HfTaSe4 in P2/m ((100) plane strained biaxially by +2.4%) was studied in PBE+D3(BJ), where its lowest zone-center optical phonon frequency (negative if imaginary) equals 71.46 cm-1.
Within PBE, Pb2F2ClBr in P4mm (-1.5% uniaxial strain along [100]) is found to have a lowest zone-center optical phonon frequency (negative if imaginary) of 26.58 cm-1, a mean clamped-ion dielectric constant of 4.757 and a n∞ (orientational average) of 2.181.